{"formula": "AgAlTe2", "sg": "Amm2", "case": "at 2 GPa", "xc": "r2SCAN+D3(BJ)-ATM", "density of states within about 0.2 eV of the Fermi level [states/eV per atom]": 0.210, "mean Fermi velocity [10⁵ m/s]": 9.802}
{"formula": "HfTi3Si4", "sg": "Pm", "case": "+1% biaxial strain in the (001) plane", "xc": "optB86b-vdW", "density of states within about 0.2 eV of the Fermi level [states/eV per atom]": 0.303}
{"formula": "PdNi6", "sg": "Immm", "case": "+1.6% biaxial strain in the (010) plane, other dimensions held", "xc": "revPBE", "density of states within about 0.2 eV of the Fermi level [states/eV per atom]": 1.644, "spin polarisation near the Fermi level [%]": -81.30, "largest spin moment on one atom [μB]": 0.701}
{"formula": "Fe3Zn", "sg": "Pm-3m", "case": "on the lattice of Fe3Ag", "xc": "DFT (PBEsol)", "density of states within about 0.2 eV of the Fermi level [states/eV per atom]": 0.767, "mean Fermi velocity [10⁵ m/s]": 2.787, "spin polarisation near the Fermi level [%]": -55.26, "shear modulus (Hill average) [GPa]": 44.37, "Young's modulus (Hill average) [GPa]": 118.3, "elastic constant C11 [GPa]": 134.8}
{"formula": "fluorite-type AuGa2", "xc": "DFT (PBEsol)", "density of states within about 0.2 eV of the Fermi level [states/eV per atom]": 0.307, "mean Fermi velocity [10⁵ m/s]": 11.17, "shear modulus (Hill average) [GPa]": 18.85, "Young's modulus (Hill average) [GPa]": 52.76, "elastic constant C11 [GPa]": 102.6, "elastic constant C12 [GPa]": 79.55}
{"formula": "PtCdC2", "sg": "P4/nmm", "xc": "revPBE", "remark": "doubtful", "density of states within about 0.2 eV of the Fermi level [states/eV per atom]": 0.056}
{"formula": "ordered Zr0.5Ti0.5Si", "sg": "Pmmm", "case": "at 9 GPa", "xc": "LAK", "density of states within about 0.2 eV of the Fermi level [states/eV per atom]": 0.427, "mean Fermi velocity [10⁵ m/s]": 5.709}
{"formula": "PtCu", "sg": "Cmmm", "xc": "PW91", "remark": "doubtful", "density of states within about 0.2 eV of the Fermi level [states/eV per atom]": 0.450}
{"formula": "HfTaNbC3", "sg": "P3m1", "case": "-3% uniaxial strain along [0001], other dimensions held", "xc": "DFT (PBEsol)", "density of states within about 0.2 eV of the Fermi level [states/eV per atom]": 0.263}
{"formula": "Re2FeCu", "sg": "Pmm2", "xc": "DFT (PBE)", "density of states within about 0.2 eV of the Fermi level [states/eV per atom]": 0.760, "mean Fermi velocity [10⁵ m/s]": 3.688, "spin polarisation near the Fermi level [%]": -5.74, "largest spin moment on one atom [μB]": 1.673}
{"formula": "MgZn", "sg": "Pmma", "xc": "DFT (PBEsol)", "density of states within about 0.2 eV of the Fermi level [states/eV per atom]": 0.305, "mean Fermi velocity [10⁵ m/s]": 9.799}
{"formula": "WMoCuAl5", "sg": "P4/mmm", "case": "-1.6% biaxial strain in the (001) plane", "xc": "DFT (LDA)", "remark": "doubtful", "density of states within about 0.2 eV of the Fermi level [states/eV per atom]": 0.119}